Computed values

| compound | space group | theory | result |
|---|---|---|---|
| Ga$_5$P$_3$Te$_3$ | Pc, No. 7 | r2SCAN+rVV10 | crystal density 5.08 g/cm^3; energy relative to competing phases 34 meV/atom; E$_{coh}$ per atom 3.45 eV atom⁻¹ |
| Ce$_2$Ni$_4$Ga$_3$ | Cmce, No. 64 | DFT (r2SCAN) | crystal density 8.47 g/cm^3; energy relative to competing phases 50 meV/atom; E$_{coh}$ per atom 4.40 eV atom⁻¹; DOS at E$_F$ 0.88 per eV per atom |
| TiNb$_7$ | I4/mmm, No. 139 | DFT-LDA | crystal density 8.55 g/cm^3; energy relative to competing phases 15 meV/atom; DOS at E$_F$ 1.58 per eV per atom |
| CaPtSi$_2$ | Cmcm, No. 63 | DFT (r2SCAN) | crystal density 6.50 g/cm^3; energy relative to competing phases 10 meV/atom; E$_{coh}$ per atom 5.13 eV atom⁻¹; DOS at E$_F$ 0.37 per eV per atom |